Formula	Space group	System	Theory	Remark	Bond length d of the most stretched Ru–Ru pair at a tensile strain of 22.5% [Å]	Bond length d of the most stretched Ru–Ru pair at a tensile strain of 25% [Å]	Bond length d of the most stretched Ru–Ru pair at a tensile strain of 27.5% [Å]	Bond length d of the most stretched Ru–Ru pair at a tensile strain of 30% [Å]	Bond length d of the most stretched Ru–Ru pair at a tensile strain of 32.5% [Å]
ruthenium metal	Fm-3m, cubic	uniaxial tension along [100] superimposed on a constant hydrostatic pressure of 4 GPa, other stress components relaxed, stress and strain relative to the hydrostatic state	DFT-r2SCAN	past the first instability in r2SCAN	2.922	2.954	2.987	3.020	3.054